Calculated properties

amorphous Al2O3 with 7.2×10¹⁴ OH/cm², bis(tert-butylimido)bis(dimethylamido)molybdenum adsorbed on a full inhibitor layer of bis(dimethylamino)dimethylsilane (bound by SiMe2(NMe2)2 + H* → SiC4H12N* + C2H7N; 1.8 per nm²), less one molecule per cell,, 1.11 nm² supercell by transition-state theory on rev-vdW-DF2//r2SCAN+rVV10 (remark: not checked against measurements; crowded by its periodic images; it binds more strongly between the inhibitors; one patch of a glass that a learned potential made; rates may be too high at low temperature; the slab has a lower form; with estimated vibrations) => Arrhenius parameter Ea of molecular desorption at 250 °C 0.99 eV, log10 of the molecular desorption rate constant in s⁻¹ at 150 °C 7.9, log10 of the molecular desorption rate constant in s⁻¹ at 250 °C 10.2, log10 of the molecular desorption rate constant in s⁻¹ at 350 °C 11.7
clean (100) surface of TiN, phenol adsorbed, 1.16 nm² supercell by transition-state theory on rev-vdW-DF2//r2SCAN+rVV10 (remark: not checked against measurements) => Arrhenius parameter Ea of molecular desorption at 250 °C 0.84 eV, log10 of the molecular desorption rate constant in s⁻¹ at 150 °C 7.3, log10 of the molecular desorption rate constant in s⁻¹ at 250 °C 9.2, log10 of the molecular desorption rate constant in s⁻¹ at 350 °C 10.5, log10 of the molecular desorption rate constant in s⁻¹ at 450 °C 11.4
amorphous SiO2 with 4.1×10¹⁴ OH/cm², Mo(CO)6 adsorbed on a full inhibitor layer of butylphosphonic acid (bound by BuPO3H2 + OH* → PC4H10O3* + H2O; 3.4 per nm²), 1.45 nm² supercell by transition-state theory on rev-vdW-DF2//r2SCAN+rVV10 (remark: not checked against measurements; one patch of a glass that a learned potential made; the slab has a lower form; with estimated vibrations) => Arrhenius parameter Ea of molecular desorption at 250 °C 0.43 eV, log10 of the molecular desorption rate constant in s⁻¹ at 150 °C 11.3, log10 of the molecular desorption rate constant in s⁻¹ at 250 °C 12.3, log10 of the molecular desorption rate constant in s⁻¹ at 350 °C 12.9
clean (110) facet of Mo, MoCl5 adsorbed on a full inhibitor layer of tris(dimethylamino)(methyl)silane (bound by SiMe(NMe2)3 → SiC5H15N2* + C2H6N*; 1.3 per nm²), less one molecule per cell,, 1.54 nm² supercell by transition-state theory on rev-vdW-DF2//r2SCAN+rVV10 (remark: not checked against measurements; its electronic state is in doubt; with estimated vibrations) => Arrhenius parameter Ea of molecular desorption at 400 °C 6.57 eV, log10 of the molecular desorption rate constant in s⁻¹ at 250 °C -45.3, log10 of the molecular desorption rate constant in s⁻¹ at 400 °C -31.2, log10 of the molecular desorption rate constant in s⁻¹ at 550 °C -22.2
bare Co(0001), HfCl4 adsorbed on a full inhibitor layer of (dimethylamino)trimethylsilane (bound by SiMe3(NMe2) → SiC5H14N* + ½ H2; 2.0 per nm²), less one molecule per cell,, 1.47 nm² cell by transition-state theory on rev-vdW-DF2//r2SCAN+rVV10 (remark: not checked against measurements; with estimated vibrations) => Arrhenius parameter Ea of molecular desorption at 250 °C 2.20 eV, log10 of the molecular desorption rate constant in s⁻¹ at 150 °C -8.7, log10 of the molecular desorption rate constant in s⁻¹ at 250 °C -3.7, log10 of the molecular desorption rate constant in s⁻¹ at 350 °C -0.3
amorphous Si3N4 with 4.3 NH2 and 4.3 NH per nm², tetrakis(dimethylamido)molybdenum adsorbed on a full inhibitor layer of acetic acid (bound by AcOH + NH2* → C2H3O2* + NH3; 4.3 per nm²), less one molecule per cell,, 1.16 nm² cell by transition-state theory on HSE06-D3(BJ)//r2SCAN+rVV10 (remark: not checked against measurements; one patch of a glass that a learned potential made; the slab has a lower form; with estimated vibrations) => Arrhenius parameter Ea of molecular desorption at 250 °C 0.74 eV, log10 of the molecular desorption rate constant in s⁻¹ at 150 °C 9.8, log10 of the molecular desorption rate constant in s⁻¹ at 250 °C 11.5, log10 of the molecular desorption rate constant in s⁻¹ at 350 °C 12.6
amorphous Ta2O5 with 4.7×10¹⁴ OH/cm², tricarbonyl(trimethylenemethane)ruthenium adsorbed on a full inhibitor layer of acetylacetone (enol) (bound by Hacac + OH* → C5H7O2* + H2O; 3.1 per nm²), 1.27 nm² supercell by transition-state theory on optB88-vdW//r2SCAN+rVV10 (remark: not checked against measurements; one patch of a glass that a learned potential made; the slab has a lower form; with estimated vibrations) => Arrhenius parameter Ea of molecular desorption at 250 °C 0.78 eV, log10 of the molecular desorption rate constant in s⁻¹ at 150 °C 8.3, log10 of the molecular desorption rate constant in s⁻¹ at 250 °C 10.1, log10 of the molecular desorption rate constant in s⁻¹ at 350 °C 11.2
bare Ru(0001), bis(ethylcyclopentadienyl)ruthenium adsorbed on a full inhibitor layer of diethyl sulfide (bound by Et2S → C2H5S* + C2H5*; 2.5 per nm²), less one molecule per cell,, 1.57 nm² cell by transition-state theory on optB88-vdW//r2SCAN+rVV10 (remark: not checked against measurements; the inhibitors move aside, over an unknown barrier; with estimated vibrations) => Arrhenius parameter Ea of molecular desorption at 250 °C 1.12 eV, log10 of the molecular desorption rate constant in s⁻¹ at 150 °C 5.1, log10 of the molecular desorption rate constant in s⁻¹ at 250 °C 7.7, log10 of the molecular desorption rate constant in s⁻¹ at 350 °C 9.4
hydroxylated monoclinic ZrO2(-111), with 4.5 bridging OH per nm², bis(ethylcyclopentadienyl)ruthenium adsorbed on a full inhibitor layer of bis(dimethylamino)dimethylsilane (bound by SiMe2(NMe2)2 + H* → SiC4H12N* + C2H7N; 2.3 per nm²), less one molecule per cell,, 1.33 nm² cell by transition-state theory on r2SCAN+rVV10 (remark: not checked against measurements; with estimated vibrations) => Arrhenius parameter Ea of molecular desorption at 250 °C 1.07 eV, log10 of the prefactor of molecular desorption in s⁻¹ at 250 °C 18.2, log10 of the molecular desorption rate constant in s⁻¹ at 150 °C 5.5, log10 of the molecular desorption rate constant in s⁻¹ at 250 °C 8.0, log10 of the molecular desorption rate constant in s⁻¹ at 350 °C 9.6
dimerized Si(100)-(2×1) surface saturated with one H atom per dimer atom, tetrakis(dimethylamido)hafnium adsorbed on a full inhibitor layer of butylphosphonic acid (bound by BuPO3H2 + H* → PC4H10O3* + H2; 5.1 per nm²), 1.18 nm² supercell by transition-state theory on HSE06-D3(BJ)//r2SCAN+rVV10 (remark: not checked against measurements; with estimated vibrations) => Arrhenius parameter Ea of molecular desorption at 250 °C 0.66 eV, log10 of the molecular desorption rate constant in s⁻¹ at 150 °C 11.2, log10 of the molecular desorption rate constant in s⁻¹ at 250 °C 12.7
amorphous TiO2 with 4.1×10¹⁴ OH/cm², bis(ethylcyclopentadienyl)ruthenium adsorbed on a full inhibitor layer of pyridine (bound by pyridine + H* → C5H6N*; 1.4 per nm²), less one molecule per cell,, 1.46 nm² supercell by transition-state theory on r2SCAN+rVV10 (remark: not checked against measurements; one patch of a glass that a learned potential made; with estimated vibrations) => Arrhenius parameter Ea of molecular desorption at 250 °C 0.88 eV, log10 of the prefactor of molecular desorption in s⁻¹ at 250 °C 18.2, log10 of the molecular desorption rate constant in s⁻¹ at 150 °C 7.7, log10 of the molecular desorption rate constant in s⁻¹ at 250 °C 9.7, log10 of the molecular desorption rate constant in s⁻¹ at 350 °C 11.1
clean (110) facet of W, RuO4 adsorbed, 1.13 nm² supercell by transition-state theory on r2SCAN+rVV10 (remark: a lower, reacted state exists) => Arrhenius parameter Ea of molecular desorption at 250 °C 9.55 eV, log10 of the prefactor of molecular desorption in s⁻¹ at 250 °C 17.8, log10 of the molecular desorption rate constant in s⁻¹ at 150 °C -95.9, log10 of the molecular desorption rate constant in s⁻¹ at 250 °C -74.1, log10 of the molecular desorption rate constant in s⁻¹ at 350 °C -59.4, log10 of the molecular desorption rate constant in s⁻¹ at 450 °C -48.8
AlN(0001) surface terminated by NH2 on three quarters of the top Al and by NH3 on the remaining quarter, bis(ethylbenzene)molybdenum adsorbed, 1.00 nm² supercell by transition-state theory on HSE06-D3(BJ)//r2SCAN+rVV10 (remark: not checked against measurements; a structure isn't fully relaxed; the polar slab has an unscreened field) => Arrhenius parameter Ea of molecular desorption at 250 °C 0.86 eV, log10 of the molecular desorption rate constant in s⁻¹ at 150 °C 7.6, log10 of the molecular desorption rate constant in s⁻¹ at 250 °C 9.6, log10 of the molecular desorption rate constant in s⁻¹ at 350 °C 10.9, log10 of the molecular desorption rate constant in s⁻¹ at 450 °C 11.8
OH-terminated wz-CoO(0001), 5.7 bridge-bonded OH per nm², a model for cobalt's native oxide, bis(ethylcyclopentadienyl)ruthenium adsorbed on a full inhibitor layer of acetic acid (bound by AcOH + OH* → C2H3O2* + H2O; 5.7 per nm²), less one molecule per cell,, 1.40 nm² supercell by transition-state theory on optB88-vdW//r2SCAN+rVV10 (remark: not checked against measurements; this method nearly closes the oxide's gap; with estimated vibrations) => Arrhenius parameter Ea of molecular desorption at 250 °C 0.89 eV, log10 of the molecular desorption rate constant in s⁻¹ at 150 °C 7.7, log10 of the molecular desorption rate constant in s⁻¹ at 250 °C 9.7, log10 of the molecular desorption rate constant in s⁻¹ at 350 °C 11.1
bare C54-TiSi2(001), tricarbonyl(trimethylenemethane)ruthenium adsorbed on a full inhibitor layer of trimethoxy(propyl)silane (bound by Si(nPr)(OMe)3 → SiC5H13O2* + CH3O*; 1.3 per nm²), 1.57 nm² cell by transition-state theory on optB88-vdW//r2SCAN+rVV10 (remark: not checked against measurements; the slab has a lower form; with estimated vibrations) => Arrhenius parameter Ea of molecular desorption at 250 °C 0.85 eV, log10 of the molecular desorption rate constant in s⁻¹ at 150 °C 9.1, log10 of the molecular desorption rate constant in s⁻¹ at 250 °C 11.0, log10 of the molecular desorption rate constant in s⁻¹ at 350 °C 12.3
amorphous HfO2 with 6.7×10¹⁴ OH/cm², bis(ethylcyclopentadienyl)ruthenium adsorbed on a full inhibitor layer of acetylacetone (enol) (bound by Hacac + OH* → C5H7O2* + H2O; 3.3 per nm²), 1.19 nm² supercell by transition-state theory on optB88-vdW//r2SCAN+rVV10 (remark: not checked against measurements; crowded by its periodic images; one patch of a glass that a learned potential made; with estimated vibrations) => Arrhenius parameter Ea of molecular desorption at 250 °C 0.94 eV, log10 of the molecular desorption rate constant in s⁻¹ at 150 °C 7.0, log10 of the molecular desorption rate constant in s⁻¹ at 250 °C 9.2, log10 of the molecular desorption rate constant in s⁻¹ at 350 °C 10.6
clean (111) facet of Cu, phenol adsorbed, 0.88 nm² supercell by transition-state theory on optB88-vdW//r2SCAN+rVV10 (remark: not checked against measurements) => Arrhenius parameter Ea of molecular desorption at 250 °C 0.66 eV, log10 of the molecular desorption rate constant in s⁻¹ at 150 °C 8.5, log10 of the molecular desorption rate constant in s⁻¹ at 250 °C 10.0, log10 of the molecular desorption rate constant in s⁻¹ at 350 °C 11.0, log10 of the molecular desorption rate constant in s⁻¹ at 450 °C 11.7